Computed values

crystal  system  functional  remark  result
amorphous SiO2 with 4.1 OH groups/nm²  B atom (in BCl; bonded to Cl, and to 2 O of the surface) of the adsorbed product of the step O-H* + O-BCl2* → (O)2BCl* + HCl (earlier: BCl3 binds at O-H and loses Cl as HCl), adsorbed at an areal density of 0.69/nm²  HSE06 ΔSCF on r2SCAN+rVV10 geometries  not checked against measurements; one small patch, and a learned potential made the glass; the surface is metastable, as it has a lower form; the product may have lower forms  B 1s CLS relative to B coordinated to 3 Cl in an isolated BCl3 molecule -0.87 eV
h-BN  vacant nitrogen site (Va_N), at the measured lattice, charge -1, atom: B with 2 N at 1.57 Å and 2 B at 2.03 to 2.06 Å, 1.1 Å from the defect  PBEsol ΔSCF on r2SCAN geometries  such values missed their lab check, which had only other elements  B 1s BE shift vs. pristine crystal -1.64 eV
4H-SiC  vacancy–boron complex (Va_C–B_C), 4H polytype, charge -1, on the C site with 4 Si at 1.89 Å, atom: B with 4 Si at 1.92 to 1.99 Å, part of the defect  PBEsol ΔSCF on r2SCAN geometries  such values missed their lab check, which had only other elements  B 1s binding energy minus that of boron substituting for silicon in charge state -1 -3.14 eV